Simulation summary

[DFT-HSE06] Na4IrO4 (#87): calculated E_gap = 2.39 eV